With RPBE ΔSCF on r2SCAN+rVV10 geometries, we obtain for a surface Co atom (bonded to 9 Co, and to 2 C of the adsorbate; 0.2 Å above the adsorbate-free surface's top heavy atom) beside the adsorbed product of the step ZnEt* → Zn* + Et* (earlier: ZnEt2 dissociates at its bond to Et) on bare Co(0001) (coverage 1.19 per nm²) (remark: its lab check passed, but had no case like this; its calibration, in a metal, may not carry over; the product may have lower forms; about the mean of a spin-split line) a Co 2p3/2 core-level binding energy relative to E_F (calibrated against one experimental peak) of 778.15 eV.
Calculations on a Co atom (in C12H10Co2O6; bonded to 4 C and Co, and to O of the surface) of reacted dicobalt hexacarbonyl tert-butylacetylene (rearranged) on bare m-ZrO₂(1̄11) surface (surface concentration Γ = 0.75 nm⁻²) with r2SCAN ΔSCF on r2SCAN+rVV10 geometries (remark: its lab check passed, but had no case like this; its calibration, in a metal, may not carry over; other products may be lower; less sure for a transition metal in a compound) yield a Co 2p3/2 core ionization energy (relative to the vacuum level of the surface with no adsorbate, calibrated using one experimental peak) of 786.52 eV.